With SevenNet-l3i5+D3(BJ) (machine-learned potential), we obtain for Ca4Nb2O9 (space group P63/m, #176) a lowest zone-centre optic mode frequency (negative when imaginary) of -69.46 cm-1. With DFT (r2SCAN), we obtain for L12 Pd3Sn (space group Pm-3m, #221) (+3.6% biaxial strain in the (001) plane) a lowest zone-centre optic mode frequency (negative when imaginary) of 73.37 cm-1. With PET-OMat-S (machine-learned potential), we obtain for TaNi5 (space group Cmmm, #65) (-2.25% biaxial strain in the (001) plane) a lowest zone-centre optic mode frequency (negative when imaginary) of 143.6 cm-1. Calculations on Zn8SeTe7 (space group P3m1) (-3% biaxial strain in the (10-10) plane, other dimensions held) with DFT (r2SCAN) yield a lowest zone-centre optic mode frequency (negative when imaginary) of 20.08 cm-1. Calculations on Na2CsNbO4 (space group I-42m) (-3% biaxial strain in the (001) plane) with PET-OMAD-S (machine-learned potential) yield a lowest zone-centre optic mode frequency (negative when imaginary) of 80.60 cm-1. With MACE-MPA-0 (machine-learned potential), we obtain for IrPtCu (space group P4/nmm, #129) a lowest zone-centre optic mode frequency (negative when imaginary) of 67.93 cm-1. With DFT-PBEsol, we obtain for Li4SnSiS6 (space group Cm, #8) a lowest zone-centre optic mode frequency (negative when imaginary) of 73.11 cm-1, an ε∞ (isotropic average) of 4.743 and a long-wavelength index of refraction (isotropic average) of 2.178. With hybrid DFT (HSE06), we obtain for CaLaRu2Sn2 (space group P4mm, #99) (+4.5% biaxial strain in the (001) plane, other dimensions held) a lowest zone-centre optic mode frequency (negative when imaginary) of 72.30 cm-1. Calculations on Sr2AsCl (space group R-3m, #166) (+2% biaxial strain in the (0001) plane) with DFT (LDA) yield a lowest zone-centre optic mode frequency (negative when imaginary) of 100.3 cm-1. With DFT-PBEsol, we obtain for Sr2ZnAl (space group R3m, #160) a lowest zone-centre optic mode frequency (negative when imaginary) of 74.01 cm-1, a phonon-limited in-plane resistivity ρab at 300 K of 40.52 μΩ cm, a ρc (phonon-limited, 300 K) of 42.07 μΩ cm, an EPC constant λ of 0.432 and an electron mean free path (EMFP) at 300 K of 4.403 nm. Calculations on InGa3P3Sb (space group Pm, #6) with PET-OMat-S (machine-learned potential) yield a lowest zone-centre optic mode frequency (negative when imaginary) of 43.30 cm-1. Calculations on α-Ti (space group P63/mmc, #194) (-1% uniaxial strain along [11-20]) with hybrid DFT (HSE06) yield a lowest zone-centre optic mode frequency (negative when imaginary) of 65.81 cm-1. With DFT (LDA), we obtain for SnSc4Se7 (space group P-3m1, #164) a lowest zone-centre optic mode frequency (negative when imaginary) of 16.06 cm-1. With PET-OMAD-S+D3(BJ) (machine-learned potential), we obtain for BiAlTe3 (space group P21/m) a lowest zone-centre optic mode frequency (negative when imaginary) of 21.76 cm-1. Calculations on TaNi6Al (space group P4/mmm, #123) with MACE-MPA-0 (machine-learned potential) yield a lowest zone-centre optic mode frequency (negative when imaginary) of 126.9 cm-1. With HISS, we obtain for ZrInGa2 (space group I-4m2) a lowest zone-centre optic mode frequency (negative when imaginary) of 84.39 cm-1. With MACE-MPA-0 (machine-learned potential), we obtain for CrNi5 (space group P-62m) a lowest zone-centre optic mode frequency (negative when imaginary) of 151.5 cm-1. Calculations on HfPt3S8 (space group P-3m1, #164) (-1.5% biaxial strain in the (0001) plane) with MACE-MPA-0+D3(BJ) (machine-learned potential) yield a lowest zone-centre optic mode frequency (negative when imaginary) of 20.00 cm-1. Calculations on Cs2NaTa3O9 (space group P-3m1) with MACE-MPA-0 (machine-learned potential) yield a lowest zone-centre optic mode frequency (negative when imaginary) of -189.0 cm-1. With hybrid DFT (HSE06), we obtain for NaCaScF6 (space group P3, #143) a lowest zone-centre optic mode frequency (negative when imaginary) of 69.09 cm-1. Calculations on Zn2SnSiAs4 (space group I-42m, #121) (+0.8% biaxial strain in the (001) plane) with DFT-PBEsol yield a lowest zone-centre optic mode frequency (negative when imaginary) of 64.16 cm-1. With PET-MAD-S 1.6 (machine-learned potential), we obtain for NbVC (space group Cmmm, #65) a lowest zone-centre optic mode frequency (negative when imaginary) of -109.8 cm-1. Calculations on chalcopyrite ZnGeP2 (space group I-42d, #122) (+0.5% biaxial strain in the (110) plane) with HSEsol+SOC yield a lowest zone-centre optic mode frequency (negative when imaginary) of 100.6 cm-1. With DFT (r2SCAN), we obtain for Mo2P3 (space group P-6m2, #187) (+2.25% biaxial strain in the (0001) plane, other dimensions held) a lowest zone-centre optic mode frequency (negative when imaginary) of 141.2 cm-1. Calculations on Mg2CdSc6In3 (space group C2/m, #12) (-1.2% biaxial strain in the (100) plane) with DFT-PBEsol yield a lowest zone-centre optic mode frequency (negative when imaginary) of 62.29 cm-1. Calculations on LaScNi2Sn2 (space group P-3m1, #164) with DFT (r2SCAN) yield a lowest zone-centre optic mode frequency (negative when imaginary) of 90.10 cm-1. With PET-OMat-S (machine-learned potential), we obtain for TaMo4 (space group R-3m, #166) a lowest zone-centre optic mode frequency (negative when imaginary) of 170.0 cm-1. With DFT (r2SCAN), we obtain for HgMg3Te4 (space group Amm2) a lowest zone-centre optic mode frequency (negative when imaginary) of 24.20 cm-1. With HISS, we obtain for LaAlSeS (space group Pm, #6) (+1.6% biaxial strain in the (001) plane, other dimensions held) a lowest zone-centre optic mode frequency (negative when imaginary) of 122.4 cm-1. With MACE-MPA-0 (machine-learned potential), we obtain for HgZn4Te5 (space group R3m, #160) (+1.5% uniaxial strain along [1-100]) a lowest zone-centre optic mode frequency (negative when imaginary) of 22.78 cm-1. Calculations on KSnH (space group Ama2, #40) with DFT-PBEsol yield a lowest zone-centre optic mode frequency (negative when imaginary) of 40.47 cm-1. With DFT-PBEsol, we obtain for Zr3HfCN3 (space group I4mm, #107) a lowest zone-centre optic mode frequency (negative when imaginary) of 163.6 cm-1, a phonon-limited in-plane resistivity ρab at 300 K of 11.39 μΩ cm, a ρc (phonon-limited, 300 K) of 20.18 μΩ cm, an EPC constant λ of 0.534 and an electron mean free path (EMFP) at 300 K of 7.588 nm.